{"formula": "Mg₂VO₄", "sg": "No. 141", "xc": "r2SCAN+U", "magnitude of e²qQ/h at the V site [MHz]": 11.1, "max. NQR freq. (V) [MHz]": 2.37, "principal EFG component V_zz at the O site [×10²¹ V/m²]": 4.48, "asymmetry parameter of the electric field gradient at O": 0.77, "magnitude of e²qQ/h at the O site [MHz]": 2.77, "max. NQR freq. (O) [MHz]": 0.763}
{"formula": "RbTh₂(PO₄)₃", "sg": "No. 15", "xc": "r2SCAN", "magnitude of e²qQ/h at the Th site [MHz]": 1856, "max. NQR freq. (Th) [MHz]": 526}
{"formula": "Sc₆NiSb₂", "sg": "No. 189", "xc": "r2SCAN", "magnitude of e²qQ/h at the Sb site [MHz]": 23.4, "max. NQR freq. (Sb) [MHz]": 7.01}
{"formula": "α-NaNH2", "sg": "Fddd", "xc": "r2SCAN", "magnitude of e²qQ/h at the N site [MHz]": 3.66, "max. NQR freq. (N) [MHz]": 3.50, "principal EFG component V_zz at the H site [×10²¹ V/m²]": 3.81, "asymmetry parameter of the electric field gradient at H": 0.11, "magnitude of e²qQ/h at the H site [MHz]": 0.263, "max. NQR freq. (H) [MHz]": 0.205}
{"formula": "Sr2CaZn2", "sg": "P4/mbm", "xc": "r2SCAN", "magnitude of e²qQ/h at the Ca site [MHz]": 0.912, "max. NQR freq. (Ca) [MHz]": 0.195, "principal EFG component V_zz at the Zn site [×10²¹ V/m²]": -1.23, "asymmetry parameter of the electric field gradient at Zn": 0.05, "magnitude of e²qQ/h at the Zn site [MHz]": 3.64, "max. NQR freq. (Zn) [MHz]": 1.09}
{"formula": "calcium hydrosulfide (Ca(SH)₂)", "sg": "No. 164", "xc": "r2SCAN+rVV10", "magnitude of e²qQ/h at the H site [MHz]": 0.152, "max. NQR freq. (H) [MHz]": 0.114, "principal EFG component V_zz at the S site [×10²¹ V/m²]": 16.3, "asymmetry parameter of the electric field gradient at S": 0.00, "magnitude of e²qQ/h at the S site [MHz]": 27.3, "max. NQR freq. (S) [MHz]": 13.7}
{"formula": "BaCuSi2", "sg": "Pmmn", "xc": "r2SCAN", "magnitude of e²qQ/h at the Cu site [MHz]": 4.60, "max. NQR freq. (Cu) [MHz]": 2.31, "principal EFG component V_zz at the Si site [×10²¹ V/m²]": -1.75, "asymmetry parameter of the electric field gradient at Si": 0.48}
{"formula": "Ba2Pd4InBi3", "sg": "P-4m2", "xc": "r2SCAN+rVV10", "magnitude of e²qQ/h at the In site [MHz]": 62.6, "max. NQR freq. (In) [MHz]": 10.4}
{"formula": "La₂MgZn₃Ga₄", "sg": "No. 115", "xc": "r2SCAN", "magnitude of e²qQ/h at the Mg site [MHz]": 4.83, "max. NQR freq. (Mg) [MHz]": 1.45}
{"formula": "NaAg₂BiI₆", "sg": "No. 146", "xc": "r2SCAN+rVV10", "magnitude of e²qQ/h at the Bi site [MHz]": 33.5, "max. NQR freq. (Bi) [MHz]": 5.58}
{"formula": "Rb₂SrYbAs₂", "sg": "No. 115", "xc": "r2SCAN+rVV10", "magnitude of e²qQ/h at the Sr site [MHz]": 31.1, "max. NQR freq. (Sr) [MHz]": 5.18, "principal EFG component V_zz at the As site [×10²¹ V/m²]": -5.12, "asymmetry parameter of the electric field gradient at As": 0.30, "magnitude of e²qQ/h at the As site [MHz]": 38.5, "max. NQR freq. (As) [MHz]": 19.5}
{"formula": "BaSrRh2Sn2", "sg": "P4mm", "xc": "r2SCAN", "magnitude of e²qQ/h at the Sr site [MHz]": 12.8, "max. NQR freq. (Sr) [MHz]": 2.13, "principal EFG component V_zz at the Rh site [×10²¹ V/m²]": 1.79, "asymmetry parameter of the electric field gradient at Rh": 0.63}
{"formula": "CsGaUI6", "sg": "P-31c", "xc": "r2SCAN+U", "magnitude of e²qQ/h at the Ga site [MHz]": 0.786, "max. NQR freq. (Ga) [MHz]": 0.437, "principal EFG component V_zz at the I site [×10²¹ V/m²]": -14.7, "asymmetry parameter of the electric field gradient at I": 0.73, "magnitude of e²qQ/h at the I site [MHz]": 244, "max. NQR freq. (I) [MHz]": 67.4}
{"formula": "AlH2Cl3", "sg": "Cmcm", "xc": "r2SCAN+rVV10", "magnitude of e²qQ/h at the H site [MHz]": 0.219, "max. NQR freq. (H) [MHz]": 0.166}
{"formula": "MgIn₂", "sg": "No. 63", "xc": "r2SCAN", "magnitude of e²qQ/h at the In site [MHz]": 70.5, "max. NQR freq. (In) [MHz]": 11.7}
{"formula": "Zr4Co7Ge6", "sg": "Im-3m", "xc": "r2SCAN", "magnitude of e²qQ/h at the Ge site [MHz]": 26.9, "max. NQR freq. (Ge) [MHz]": 4.48}
{"formula": "Na₂SrThS₄", "sg": "No. 10", "xc": "r2SCAN+rVV10", "magnitude of e²qQ/h at the Th site [MHz]": 1379, "max. NQR freq. (Th) [MHz]": 370}
{"formula": "EuMnBi₂", "sg": "No. 139", "xc": "r2SCAN+rVV10", "magnitude of e²qQ/h at the Mn site [MHz]": 8.27, "max. NQR freq. (Mn) [MHz]": 2.48}
{"formula": "Bi₆AsO₁₂", "sg": "No. 148", "xc": "r2SCAN", "magnitude of e²qQ/h at the As site [MHz]": 4.37, "max. NQR freq. (As) [MHz]": 2.19}
{"formula": "NaSr2UF8", "sg": "I4/mmm", "xc": "r2SCAN+U", "magnitude of e²qQ/h at the Sr site [MHz]": 4.83, "max. NQR freq. (Sr) [MHz]": 0.805, "principal EFG component V_zz at the F site [×10²¹ V/m²]": 1.48, "asymmetry parameter of the electric field gradient at F": 0.06}
{"formula": "cubic double perovskite Ba₂ZnReO₆", "xc": "r2SCAN", "magnitude of e²qQ/h at the Zn site [MHz]": 0.659, "max. NQR freq. (Zn) [MHz]": 0.198, "principal EFG component V_zz at the O site [×10²¹ V/m²]": 4.83, "asymmetry parameter of the electric field gradient at O": 0.48, "magnitude of e²qQ/h at the O site [MHz]": 2.99, "max. NQR freq. (O) [MHz]": 0.861}
{"formula": "BaCa₆O(PO₄)₄", "sg": "No. 166", "xc": "r2SCAN", "magnitude of e²qQ/h at the Ca site [MHz]": 2.52, "max. NQR freq. (Ca) [MHz]": 0.513}
{"formula": "Na₃Eu₃Bi₂Sb", "sg": "No. 189", "xc": "r2SCAN+rVV10", "magnitude of e²qQ/h at the Eu site [MHz]": 186, "max. NQR freq. (Eu) [MHz]": 55.6, "principal EFG component V_zz at the Bi site [×10²¹ V/m²]": -2.78, "asymmetry parameter of the electric field gradient at Bi": 0.00, "magnitude of e²qQ/h at the Bi site [MHz]": 28.3, "max. NQR freq. (Bi) [MHz]": 4.72}
{"formula": "Sr₂MgRh₄P₃", "sg": "No. 115", "xc": "r2SCAN", "magnitude of e²qQ/h at the Mg site [MHz]": 0.632, "max. NQR freq. (Mg) [MHz]": 0.189}